Relaxed structures from a DFT study of interstitial H near the interface of amorphous HfO2 on amorphous SiO2

They can include metastable forms and reference structures, such as a clean host or a free molecule. Learned potentials proposed many of the starting structures, and made any amorphous part.

A periodic cell (HHf40O150Si35, net moment 1 μB), relaxed in r2SCAN:
226
Lattice="11 0 0 0 11 0 0 0 24.3671" pbc="T T T"
O 7.041 3.666 0.071
Hf 8.03 7.35 0.139
Si 8.017 2.362 0.187
Hf 3.273 10.737 0.284
O 0.795 8.637 0.476
O 1.198 3.288 0.581
O 7.069 1.226 0.929
Hf 4.324 7.582 0.944
O 9.326 2.801 1.073
Hf 10.598 4.644 1.157
O 6.242 8.014 1.228
Hf 10.799 10.244 1.242
O 1.544 0.259 1.309
O 8.706 5.813 1.437
O 9.054 8.706 1.394
Hf 7.302 10.087 1.491
O 3.96 0.856 1.899
O 3.402 9.264 1.899
O 9.124 0.149 1.993
Hf 2.261 2.139 2.095
O 0.642 5.906 2.288
O 4.28 3.326 2.432
O 3.435 6.68 2.506
Hf 5.7 1.909 2.691
O 5.835 10.763 2.903
O 0.273 1.765 2.999
O 7.412 2.981 2.965
O 0.228 9.104 2.964
Hf 9.284 1.917 3.104
O 9.824 4.149 3.214
Hf 7.892 4.958 3.159
Hf 1.646 7.603 3.279
O 7.576 9.149 3.296
O 1.929 3.719 3.378
Hf 9.37 8.293 3.444
Hf 3.675 10.47 3.538
Hf 3.911 4.96 3.617
O 5.949 5.444 3.589
O 2.542 1.05 3.959
O 8.179 0.591 4.342
Hf 0.465 4.95 4.329
O 8.319 6.659 4.272
O 10.898 7.113 4.452
O 2.74 8.791 4.51
O 5.381 1.662 4.633
O 2.228 6.039 4.674
Hf 6.671 10.119 4.818
Hf 1.072 2.09 4.99
O 9.901 2.282 5.219
O 4.681 10.191 5.226
O 9.27 9.086 5.344
O 3.99 3.919 5.36
O 7.628 4.412 5.416
O 6.172 8.203 5.417
Hf 6.561 6.237 5.579
O 4.524 6.332 5.611
O 0.259 0.221 5.717
O 1.414 3.9 5.901
Hf 9.173 0.384 6.078
O 10.209 5.272 6.061
Hf 4.157 8.371 6.13
Hf 9.859 7.289 6.241
Hf 4.441 2.18 6.322
Hf 9.059 3.643 6.545
Hf 2.838 5.2 6.592
O 2.438 1.614 6.661
O 7.282 10.657 6.68
O 8.047 6.729 7.035
O 8.362 1.853 7.218
O 0.436 8.142 7.156
Hf 0.821 10.186 7.273
O 2.723 9.649 7.43
O 4.83 0.531 7.52
O 3.245 7.038 7.529
O 5.89 2.854 7.615
O 9.793 10.382 7.824
O 5.103 8.772 7.885
O 0.072 3.086 8.041
O 3.441 3.734 7.999
O 1.259 5.633 7.99
Hf 6.714 0.94 8.184
O 5.842 5.747 8.174
Hf 1.885 2.302 8.475
O 8.903 4.253 8.501
O 0.889 0.516 8.818
Hf 1.71 7.539 8.754
Hf 7.805 5.999 8.942
Hf 3.992 10.347 8.975
Hf 10.905 4.739 9.152
Hf 5.176 3.998 9.274
O 9.794 6.563 9.267
Hf 4.955 7.395 9.321
O 3.351 1.294 9.518
O 8.235 0.872 9.606
O 0.447 9.034 9.639
O 6.009 10.427 9.601
O 3.227 8.497 9.728
Hf 10.064 10.88 9.725
O 7 7.605 9.816
O 3.891 5.802 9.979
O 6.009 2.176 10.109
O 7.007 4.513 10.178
O 1.368 3.646 10.313
Hf 8.095 2.728 10.548
O 1.123 6.365 10.464
O 9.112 9.327 10.732
O 10.196 1.586 10.839
Hf 10.452 7.732 10.884
O 3.992 3.634 11.027
Hf 7.07 9.397 10.959
O 9.784 4.123 11.106
O 5.176 8.349 11.3
O 3.866 10.593 11.3
Hf 4.237 1.672 11.376
Hf 2.651 5.139 11.393
H 9.479 4.926 11.601
Hf 0.32 2.752 11.938
O 9.056 6.579 11.96
Si 4.197 9.296 12.201
O 7.293 10.897 12.191
O 2.307 1.876 12.261
O 7.826 2.439 12.427
O 0.363 7.926 12.6
O 5.402 1.587 12.957
O 0.973 4.397 13.035
O 3.477 5.916 13.005
O 7.284 8.209 12.962
O 2.958 8.636 13.012
Si 6.966 1.204 13.072
Si 8.414 7.071 13.345
O 5.207 9.742 13.428
O 0.294 1.782 13.678
Si 1.849 1.383 13.779
O 2.076 10.829 13.938
Si 6.178 8.67 14.132
O 7.712 5.886 14.187
Si 0.058 7.665 14.152
O 9.635 4.184 14.271
O 9.453 7.849 14.325
Si 4.327 6.052 14.361
O 5.379 7.305 14.403
Si 2.356 9.32 14.367
Si 0.214 4.637 14.484
O 7.433 0.938 14.596
O 5.066 4.618 14.579
O 0.408 6.208 14.729
O 2.746 2.177 14.842
O 0.987 8.705 14.953
Si 8.383 4.767 15.155
O 7.057 9.383 15.291
O 3.432 9.265 15.567
O 7.207 3.801 15.737
O 3.469 6.296 15.733
Si 7.659 10.853 15.75
O 0.681 3.891 15.827
Si 5.586 3.904 15.942
O 4.924 2.444 16.215
O 9.211 10.907 16.24
Si 3.375 1.991 16.324
O 9.123 5.438 16.419
O 3.081 0.498 16.834
O 0.303 1.438 16.833
Si 3.365 9.934 17.037
O 6.835 0.27 17.067
Si 0.893 2.945 17.117
O 5.056 4.813 17.196
Si 4.197 6.204 17.188
O 2.5 2.914 17.333
Si 10.01 0.654 17.445
O 5.309 7.355 17.439
O 4.758 9.859 17.771
Si 8.925 5.713 17.991
O 2.359 9.083 17.97
O 9.161 1.805 18.242
O 7.597 6.533 18.217
Si 6.177 10.376 18.219
O 3.089 6.482 18.335
O 0.176 3.463 18.478
O 10.184 6.561 18.508
Si 6.429 7.52 18.598
O 7.017 9.031 18.561
O 10.383 10.562 18.582
O 8.723 4.33 18.788
Si 2.591 7.877 19.042
Si 9.704 3.095 19.077
O 5.999 0.273 19.525
O 1.205 7.588 19.745
Si 10.663 7.226 19.892
O 5.883 7.107 20.067
Si 9.916 10.204 20.098
O 3.631 8.368 20.198
O 9.87 8.598 20.238
O 8.452 10.786 20.441
Si 7.045 0.524 20.709
O 9.704 2.861 20.691
O 7.229 2.113 20.806
O 10.444 6.154 21.092
Si 4.714 7.555 21.099
O 10.974 10.895 21.117
Si 8.386 2.86 21.645
O 3.936 6.282 21.726
O 7.838 4.329 22.019
O 6.365 10.989 22.057
O 5.413 8.516 22.222
O 1.044 7.49 22.545
Si 0.455 0.312 22.597
O 1.004 1.855 22.61
O 5.213 4.217 22.658
Si 10.662 6.574 22.65
O 2.608 4.096 22.793
Si 3.887 5.131 22.889
O 1.756 10.264 22.941
O 8.57 2.041 23.047
Si 6.117 9.743 23.023
Si 6.698 4.618 23.15
O 9.427 7.455 23.149
Si 1.965 2.8 23.541
Si 1.627 8.638 23.486
O 6.771 6.154 23.554
O 10.794 5.337 23.688
O 7.487 9.345 23.804
O 10.423 10.963 23.757
O 3.204 8.576 23.853
O 3.074 1.789 24.164
O 3.95 5.899 24.304
O 5.222 10.278 24.276

A periodic cell (HHf40O150Si35, net moment 1 μB), relaxed in r2SCAN:
226
Lattice="11 0 0 0 11 0 0 0 24.3671" pbc="T T T"
O 7.041 3.674 0.071
Hf 8.029 7.357 0.13
Si 8.01 2.365 0.188
Hf 3.276 10.747 0.275
O 0.791 8.652 0.465
O 1.202 3.296 0.572
O 7.061 1.233 0.933
Hf 4.322 7.589 0.939
O 9.323 2.806 1.065
Hf 10.596 4.646 1.151
O 6.24 8.014 1.221
Hf 10.801 10.261 1.236
O 1.548 0.27 1.294
O 8.705 5.824 1.432
O 9.049 8.717 1.383
Hf 7.297 10.096 1.49
O 3.964 0.864 1.886
O 3.399 9.27 1.896
O 9.12 0.156 1.984
Hf 2.264 2.147 2.085
O 0.642 5.909 2.28
O 4.271 3.337 2.437
O 3.43 6.687 2.502
Hf 5.696 1.921 2.691
O 5.83 10.774 2.907
O 0.27 1.773 2.976
O 7.41 2.991 2.96
O 0.227 9.11 2.95
Hf 9.282 1.923 3.1
O 9.818 4.157 3.207
Hf 7.89 4.967 3.155
Hf 1.644 7.612 3.27
O 7.569 9.16 3.294
O 1.917 3.716 3.388
Hf 9.363 8.3 3.421
Hf 3.68 10.477 3.53
Hf 3.904 4.975 3.628
O 5.944 5.454 3.587
O 2.542 1.054 3.935
O 8.176 0.598 4.332
Hf 0.453 4.962 4.32
O 8.314 6.671 4.261
O 10.895 7.12 4.434
O 2.731 8.802 4.51
O 5.38 1.681 4.632
O 2.215 6.042 4.67
Hf 6.671 10.136 4.827
Hf 1.079 2.102 4.967
O 9.908 2.291 5.205
O 4.679 10.207 5.228
O 9.281 9.099 5.318
O 3.972 3.931 5.368
O 7.627 4.43 5.409
O 6.168 8.218 5.422
O 0.269 0.22 5.639
Hf 6.54 6.249 5.562
O 4.507 6.349 5.589
O 1.38 3.906 5.909
Hf 9.184 0.382 6.064
O 10.197 5.289 6.056
Hf 4.151 8.389 6.131
Hf 9.853 7.304 6.213
Hf 4.452 2.197 6.328
Hf 9.056 3.648 6.537
O 2.449 1.633 6.633
Hf 2.799 5.197 6.598
O 7.287 10.673 6.687
O 8.041 6.768 7.018
O 8.362 1.857 7.181
O 0.444 8.095 7.171
Hf 0.838 10.153 7.166
O 2.763 9.697 7.382
O 4.88 0.565 7.541
O 3.206 7.049 7.504
O 5.906 2.89 7.608
O 9.825 10.338 7.755
O 5.099 8.771 7.905
O 3.422 3.719 7.985
O 0.008 3.062 8.056
O 1.244 5.579 8.06
O 5.785 5.763 8.134
Hf 6.764 0.988 8.211
Hf 1.844 2.274 8.46
O 8.806 4.257 8.488
O 0.897 0.468 8.685
Hf 1.704 7.473 8.777
Hf 7.749 6.018 8.889
Hf 4.009 10.359 8.947
Hf 10.83 4.668 9.226
Hf 5.104 4.015 9.251
Hf 4.907 7.379 9.33
O 9.713 6.501 9.4
O 3.321 1.295 9.516
O 8.419 1.098 9.643
O 6.094 10.459 9.596
O 3.203 8.515 9.705
O 0.444 8.978 9.666
Hf 10.099 10.822 9.711
O 6.956 7.583 9.832
O 3.791 5.814 9.958
O 5.973 2.213 10.07
O 6.895 4.628 10.214
O 1.363 3.605 10.307
Hf 7.977 2.901 10.546
O 1.085 6.356 10.525
O 9.059 9.261 10.669
Hf 10.463 7.744 10.87
O 3.985 3.654 11.03
O 9.789 3.862 10.988
Hf 7.038 9.371 10.964
O 10.773 1.009 11.097
O 5.144 8.328 11.304
O 3.894 10.592 11.268
Hf 4.179 1.681 11.39
Hf 2.598 5.098 11.442
Hf 0.251 2.686 11.896
H 9.135 5.483 12
O 9.023 6.45 12.123
Si 4.172 9.3 12.189
O 7.344 10.855 12.201
O 2.348 1.903 12.335
O 7.857 2.42 12.417
O 0.234 7.96 12.643
O 5.428 1.558 12.902
Si 6.992 1.183 13.041
O 1.018 4.399 12.993
O 3.488 5.909 13.023
O 7.291 8.153 13.012
O 2.905 8.699 13
O 5.206 9.73 13.404
Si 8.365 7.042 13.531
Si 1.819 1.438 13.827
O 0.301 1.954 13.771
O 1.912 10.86 13.973
Si 0.045 7.642 14.201
Si 6.154 8.673 14.15
O 9.636 4.189 14.255
O 7.675 5.843 14.325
Si 0.245 4.587 14.443
Si 4.326 6.032 14.386
O 5.359 7.309 14.43
O 9.438 7.809 14.447
Si 2.302 9.37 14.365
O 7.417 0.939 14.586
O 5.086 4.606 14.617
O 0.412 6.169 14.695
O 2.778 2.142 14.901
O 0.992 8.665 14.99
Si 8.409 4.69 15.221
O 7.047 9.395 15.291
O 3.413 9.346 15.533
Si 7.668 10.867 15.744
O 7.22 3.738 15.786
O 0.701 3.899 15.824
O 3.469 6.272 15.76
Si 5.597 3.878 15.98
O 9.226 10.928 16.216
O 4.931 2.426 16.274
Si 3.377 1.987 16.391
O 9.18 5.334 16.474
O 0.309 1.456 16.846
O 3.07 0.511 16.944
Si 3.375 9.941 17.035
O 6.878 0.276 17.084
Si 0.894 2.966 17.125
O 5.073 4.799 17.228
Si 4.196 6.178 17.215
Si 10.009 0.671 17.438
O 2.498 2.939 17.369
O 5.293 7.342 17.464
O 4.802 9.843 17.694
Si 8.937 5.697 18.023
O 2.396 9.05 17.955
O 9.156 1.825 18.232
O 7.601 6.527 18.155
Si 6.195 10.364 18.208
O 3.084 6.444 18.36
O 0.16 3.489 18.478
O 10.184 6.573 18.518
Si 6.441 7.505 18.595
O 7.028 9.017 18.558
O 10.368 10.572 18.573
O 8.716 4.345 18.866
Si 2.61 7.858 19.043
Si 9.7 3.097 19.094
O 5.984 0.249 19.519
O 1.216 7.605 19.748
Si 10.674 7.239 19.898
O 5.922 7.091 20.074
Si 9.911 10.214 20.093
O 3.666 8.356 20.18
O 9.879 8.609 20.24
O 8.441 10.783 20.435
Si 7.032 0.518 20.701
O 9.706 2.828 20.702
O 7.22 2.107 20.794
O 10.453 6.162 21.092
Si 4.741 7.545 21.094
O 10.968 10.911 21.108
Si 8.377 2.845 21.644
O 3.95 6.279 21.716
O 7.839 4.318 22.014
O 6.353 10.991 22.052
O 5.423 8.512 22.22
O 1.051 7.493 22.543
Si 0.456 0.323 22.587
O 1.006 1.865 22.601
O 5.215 4.215 22.657
Si 10.667 6.58 22.65
O 2.61 4.105 22.785
Si 3.893 5.134 22.884
O 1.756 10.272 22.927
O 8.549 2.027 23.047
Si 6.119 9.744 23.02
Si 6.702 4.619 23.144
O 9.434 7.463 23.147
Si 1.967 2.809 23.532
O 6.779 6.158 23.536
Si 1.627 8.649 23.479
O 10.796 5.34 23.683
O 10.426 10.975 23.75
O 3.204 8.588 23.848
O 7.49 9.353 23.799
O 3.078 1.797 24.151
O 3.953 5.908 24.296
O 5.226 10.276 24.277

A periodic cell (HHf40O150Si35, charge -1), relaxed in r2SCAN:
226
Lattice="11 0 0 0 11 0 0 0 24.3671" pbc="T T T"
O 7.03 3.733 0.066
Si 7.972 2.404 0.193
Hf 8.067 7.377 0.179
Hf 3.345 10.802 0.212
O 1.25 3.268 0.56
O 0.808 8.771 0.579
O 7.001 1.288 0.917
Hf 4.36 7.638 0.918
O 9.295 2.838 1.069
O 1.682 0.278 1.235
Hf 10.618 4.622 1.158
O 6.279 8.02 1.252
O 9.051 8.751 1.41
Hf 10.829 10.47 1.403
O 8.749 5.856 1.5
Hf 7.264 10.112 1.495
O 3.991 0.927 1.874
O 3.449 9.292 1.902
O 8.99 0.18 1.974
Hf 2.212 2.103 2.097
O 0.698 5.873 2.26
O 3.49 6.738 2.483
O 4.167 3.407 2.551
O 0.152 1.391 2.751
Hf 5.647 1.986 2.752
O 5.842 10.82 2.936
O 7.383 3.039 2.975
O 0.221 9.179 2.997
Hf 9.261 1.914 3.096
O 9.843 4.145 3.217
Hf 7.922 4.993 3.231
Hf 1.663 7.663 3.2
O 7.572 9.177 3.323
O 1.503 3.442 3.437
Hf 9.37 8.313 3.413
Hf 3.729 10.482 3.511
O 6.011 5.541 3.629
Hf 4.041 5.115 3.715
O 2.522 1.016 3.928
Hf 0.434 5.024 4.323
O 8.187 0.632 4.362
O 8.382 6.699 4.352
O 10.953 7.13 4.373
O 2.701 8.806 4.5
O 2.238 6.013 4.568
O 5.326 1.696 4.671
Hf 6.681 10.127 4.865
Hf 1.186 2.031 5.077
O 10.053 2.337 5.131
O 4.696 10.149 5.204
O 3.874 3.874 5.322
O 9.353 9.114 5.31
O 7.673 4.441 5.414
O 6.192 8.179 5.433
O 0.289 0.187 5.517
O 4.541 6.259 5.614
Hf 6.6 6.244 5.726
O 1.288 3.947 5.839
O 10.196 5.321 5.971
Hf 9.231 0.363 6.057
Hf 4.159 8.335 6.136
Hf 9.821 7.293 6.213
Hf 4.433 2.233 6.432
Hf 9.129 3.626 6.537
O 2.426 1.68 6.671
Hf 2.786 5.124 6.663
O 7.354 10.651 6.699
Hf 0.923 9.971 6.913
O 8.422 1.846 7.147
O 8.073 6.82 7.098
O 0.472 7.99 7.134
O 2.852 9.658 7.25
O 4.938 0.546 7.51
O 3.171 7.011 7.459
O 5.965 2.88 7.639
O 9.911 10.282 7.691
O 5.132 8.709 7.875
O 0.028 3.022 7.975
O 3.491 3.703 7.971
O 1.264 5.54 8.043
O 5.887 5.772 8.148
Hf 6.821 0.995 8.255
O 8.898 4.374 8.341
O 1.067 0.21 8.407
Hf 1.691 2.088 8.718
Hf 1.696 7.435 8.819
Hf 4.043 10.334 8.9
Hf 7.831 6.007 9.023
Hf 10.83 4.649 9.201
Hf 5.205 3.982 9.294
O 9.818 6.53 9.317
Hf 4.971 7.381 9.369
O 3.379 1.245 9.489
O 8.496 1.005 9.62
O 3.235 8.5 9.648
O 6.108 10.417 9.561
Hf 10.273 10.777 9.589
O 0.456 8.939 9.655
O 7.011 7.633 9.854
O 3.868 5.801 9.974
O 6.013 2.129 10.101
O 7.016 4.513 10.185
O 1.393 3.645 10.262
O 0.405 1.253 10.379
O 1.124 6.334 10.526
O 9.144 9.376 10.714
Hf 8.043 2.693 10.828
O 9.786 3.812 10.837
Hf 10.424 7.7 10.937
O 4.023 3.614 11.008
Hf 7.124 9.442 10.988
O 3.897 10.558 11.248
O 5.191 8.344 11.313
Hf 4.18 1.638 11.399
Hf 2.596 5.049 11.4
H 9.46 1.684 11.824
Hf 0.153 2.598 11.822
O 8.99 6.69 11.98
O 7.218 0.07 12.118
Si 4.215 9.3 12.201
O 2.357 1.867 12.294
O 0.374 7.966 12.621
O 7.426 2.647 12.663
O 0.945 4.278 12.94
O 3.418 5.886 13.009
O 7.304 8.301 13.043
O 2.977 8.652 13.022
O 5.185 1.469 13.078
Si 6.778 1.241 13.157
Si 8.415 7.125 13.396
O 5.215 9.758 13.433
O 0.256 1.74 13.651
Si 1.815 1.386 13.764
O 2.027 10.823 13.978
O 9.581 4.166 14.241
O 7.701 5.944 14.239
Si 0.086 7.629 14.157
Si 6.142 8.675 14.176
Si 4.279 6.05 14.348
Si 0.184 4.557 14.376
O 5.336 7.303 14.372
O 9.489 7.849 14.385
Si 2.361 9.322 14.377
O 7.328 0.871 14.631
O 5.034 4.629 14.589
O 0.414 6.13 14.622
O 2.682 2.173 14.867
O 1.047 8.617 14.992
Si 8.368 4.774 15.149
O 6.969 9.353 15.397
O 3.451 9.304 15.579
O 3.44 6.318 15.732
O 0.629 3.849 15.762
O 7.178 3.831 15.757
Si 7.58 10.833 15.811
Si 5.557 3.927 15.952
O 4.879 2.476 16.235
Si 3.328 2.015 16.332
O 9.133 10.894 16.298
O 9.134 5.413 16.427
O 3.065 0.526 16.876
O 0.243 1.431 16.851
Si 3.339 9.96 17.048
O 6.765 0.299 17.122
Si 0.833 2.95 17.078
O 5.028 4.842 17.207
Si 4.172 6.233 17.182
O 2.436 2.933 17.336
O 5.29 7.381 17.427
Si 9.95 0.664 17.475
O 4.702 9.865 17.839
Si 8.912 5.73 17.985
O 2.311 9.105 17.96
O 7.598 6.587 18.176
O 9.097 1.826 18.254
O 3.068 6.518 18.335
Si 6.119 10.397 18.271
O 0.107 3.496 18.431
O 10.168 6.567 18.539
Si 6.413 7.543 18.582
O 6.981 9.061 18.589
O 10.337 10.6 18.638
O 8.67 4.366 18.81
Si 2.569 7.913 19.038
Si 9.653 3.124 19.067
O 5.939 0.284 19.585
O 1.193 7.63 19.767
Si 10.654 7.247 19.914
O 5.868 7.116 20.05
Si 9.867 10.221 20.146
O 3.625 8.409 20.181
O 9.844 8.611 20.265
O 8.392 10.784 20.48
Si 7.002 0.552 20.75
O 9.674 2.884 20.683
O 7.199 2.14 20.82
O 10.483 6.18 21.125
Si 4.704 7.59 21.078
O 10.891 10.912 21.197
Si 8.364 2.894 21.647
O 3.914 6.326 21.703
O 7.831 4.372 22.009
O 6.33 0.034 22.114
O 5.412 8.547 22.204
Si 0.433 0.359 22.648
O 1 1.897 22.587
O 5.216 4.283 22.64
O 1.051 7.524 22.649
Si 10.684 6.593 22.685
O 2.61 4.143 22.774
Si 3.883 5.185 22.873
O 1.732 10.305 22.946
Si 6.151 9.737 23.031
O 8.539 2.081 23.052
Si 6.699 4.681 23.144
O 9.446 7.465 23.173
Si 2.006 2.814 23.497
O 6.786 6.213 23.557
Si 1.6 8.711 23.569
O 10.795 5.333 23.702
O 7.527 9.342 23.781
O 10.454 0.08 23.869
O 3.201 8.652 23.858
O 3.157 1.79 24.008
O 3.946 5.961 24.279
O 5.294 10.218 24.342

A periodic cell (HHf40O150Si35, net moment 1 μB), relaxed in r2SCAN:
226
Lattice="11 0 0 0 11 0 0 0 24.3671" pbc="T T T"
O 7.045 3.632 0.09
Hf 8.042 7.333 0.137
Si 8.041 2.333 0.178
Hf 3.269 10.695 0.273
O 0.797 8.598 0.468
O 1.206 3.268 0.578
O 7.087 1.183 0.894
Hf 4.338 7.557 0.949
O 9.348 2.778 1.065
Hf 10.611 4.63 1.145
O 1.545 0.217 1.33
O 8.725 5.727 1.335
O 6.258 8.004 1.262
Hf 10.805 10.193 1.25
O 9.063 8.652 1.432
Hf 7.337 10.055 1.514
O 3.957 0.816 1.879
O 3.416 9.23 1.895
O 9.148 0.135 1.993
Hf 2.261 2.109 2.083
O 0.603 5.916 2.324
O 4.249 3.278 2.39
O 3.424 6.655 2.503
Hf 5.704 1.87 2.598
O 7.421 2.915 2.919
O 5.858 10.745 2.87
O 0.298 1.76 3.004
Hf 7.868 4.894 3.03
O 0.246 9.055 2.983
Hf 9.313 1.898 3.116
O 9.81 4.138 3.21
Hf 1.666 7.571 3.306
O 1.919 3.718 3.374
O 7.651 9.207 3.357
O 5.911 5.41 3.48
Hf 9.398 8.263 3.514
Hf 3.679 10.451 3.529
Hf 3.871 4.899 3.584
O 2.593 1.07 3.964
O 8.265 6.625 4.067
Hf 0.435 4.952 4.35
O 8.254 0.581 4.372
O 2.757 8.785 4.516
O 5.462 1.64 4.559
O 10.904 7.086 4.571
O 2.241 6.019 4.671
Hf 6.689 10.194 4.831
Hf 1.099 2.115 4.986
O 9.92 2.312 5.239
O 4.692 10.238 5.212
O 3.984 3.914 5.35
O 7.587 4.417 5.321
Hf 6.573 6.297 5.366
O 6.177 8.262 5.356
O 9.335 8.991 5.44
O 0.315 0.218 5.633
O 4.579 6.336 5.666
O 1.395 3.925 5.91
Hf 9.253 0.376 6.115
O 10.156 5.252 6.134
Hf 4.478 2.133 6.211
Hf 4.192 8.408 6.163
Hf 9.947 7.283 6.413
Hf 8.952 3.654 6.512
O 2.482 1.665 6.633
Hf 2.822 5.233 6.602
O 7.362 10.632 6.704
O 7.946 6.711 6.965
Hf 0.977 10.132 7.129
O 8.393 1.838 7.212
O 0.585 8.105 7.234
O 2.916 9.805 7.238
O 4.947 0.569 7.488
O 5.916 2.869 7.487
O 3.21 7.085 7.537
O 9.969 10.365 7.779
O 5.15 8.766 7.927
O 3.418 3.768 8.003
O 1.268 5.555 8.04
O 0.016 3.002 8.073
Hf 6.808 0.953 8.21
O 5.698 5.683 8.431
Hf 1.864 2.275 8.477
O 8.659 4.21 8.523
O 1.143 0.367 8.723
Hf 7.751 6.082 8.866
Hf 4.021 10.446 8.92
Hf 1.742 7.383 8.962
Hf 5.105 3.865 9.118
O 9.737 6.568 9.067
Hf 10.816 4.654 9.174
Hf 4.839 7.437 9.369
O 3.506 1.462 9.499
O 8.499 0.972 9.649
O 3.17 8.705 9.635
O 6.075 10.495 9.604
Hf 10.245 10.694 9.746
O 6.913 7.596 9.834
O 0.438 8.878 9.755
O 6.154 2.266 9.963
O 3.361 6.174 10.035
O 1.423 3.567 10.284
Hf 8.142 2.772 10.501
O 7.014 4.679 10.467
O 0.84 6.169 10.534
O 9.046 9.255 10.646
O 9.88 3.768 10.866
Hf 10.323 7.598 10.906
O 4.072 3.792 10.961
Hf 7.051 9.39 10.97
O 10.877 0.983 11.067
H 6.854 5.057 11.34
O 5.09 8.414 11.295
O 3.885 10.712 11.307
Hf 4.178 1.779 11.435
Hf 2.525 5.101 11.476
Hf 0.283 2.679 11.873
O 8.859 6.606 11.913
Si 4.148 9.395 12.206
O 7.317 10.865 12.213
O 2.396 1.995 12.373
O 8.003 2.369 12.389
O 0.293 7.862 12.572
O 5.515 1.698 12.857
Si 7.049 1.213 13.04
O 0.99 4.404 12.996
O 3.445 5.924 13.043
O 7.197 8.223 12.99
O 2.878 8.75 12.978
Si 8.325 7.071 13.344
O 5.155 9.794 13.449
O 0.307 1.952 13.757
Si 1.831 1.485 13.854
O 1.969 10.913 13.972
Si 0.007 7.637 14.131
O 7.646 5.868 14.181
Si 6.114 8.713 14.162
O 9.617 4.197 14.267
O 9.399 7.813 14.308
Si 2.26 9.394 14.349
Si 0.209 4.614 14.444
Si 4.284 6.069 14.404
O 5.311 7.35 14.445
O 7.421 0.965 14.594
O 5.048 4.642 14.623
O 0.392 6.193 14.706
O 2.782 2.202 14.92
O 0.907 8.723 14.905
Si 8.37 4.775 15.151
O 7.021 9.424 15.302
O 3.333 9.326 15.553
O 7.201 3.809 15.752
O 0.687 3.914 15.819
O 3.437 6.298 15.785
Si 7.662 10.883 15.751
Si 5.585 3.921 15.98
O 9.223 10.929 16.217
O 4.934 2.461 16.288
Si 3.381 2.021 16.409
O 9.104 5.469 16.406
O 0.309 1.466 16.841
O 3.068 0.534 16.928
Si 3.352 9.959 17.037
O 6.882 0.302 17.095
Si 0.886 2.982 17.118
O 5.059 4.83 17.237
Si 4.182 6.208 17.23
Si 10.012 0.674 17.434
O 2.488 2.96 17.384
O 5.287 7.366 17.471
O 4.795 9.869 17.662
Si 8.917 5.731 17.979
O 2.392 9.094 18.002
O 9.152 1.821 18.226
O 7.6 6.566 18.212
Si 6.178 10.39 18.207
O 3.08 6.479 18.385
O 0.149 3.502 18.468
O 10.188 6.562 18.498
Si 6.423 7.53 18.613
O 7 9.044 18.583
O 10.38 10.578 18.572
O 8.696 4.348 18.774
Si 9.681 3.115 19.06
Si 2.594 7.885 19.073
O 5.96 0.27 19.523
O 1.192 7.624 19.755
Si 10.653 7.234 19.883
O 5.889 7.096 20.081
Si 9.9 10.207 20.081
O 3.636 8.363 20.234
O 9.842 8.6 20.219
O 8.437 10.801 20.408
Si 7.024 0.519 20.697
O 9.679 2.87 20.673
O 7.202 2.109 20.815
O 10.44 6.153 21.078
Si 4.723 7.534 21.118
O 10.952 10.876 21.123
Si 8.372 2.855 21.638
O 3.946 6.256 21.737
O 7.829 4.32 22.039
O 6.374 10.959 22.05
O 5.431 8.482 22.245
O 1.053 7.467 22.53
Si 0.446 0.284 22.6
O 0.992 1.829 22.612
Si 10.673 6.55 22.638
O 5.211 4.187 22.686
O 2.611 4.066 22.789
Si 3.885 5.106 22.899
O 1.751 10.235 22.939
O 8.583 2.029 23.034
Si 6.128 9.723 23.029
O 9.437 7.424 23.149
Si 6.694 4.598 23.176
Si 1.962 2.772 23.535
Si 1.631 8.607 23.48
O 6.752 6.133 23.59
O 10.832 5.314 23.673
O 7.497 9.328 23.816
O 10.427 10.929 23.772
O 3.207 8.546 23.852
O 3.061 1.752 24.16
O 3.937 5.873 24.315
O 5.213 10.258 24.262
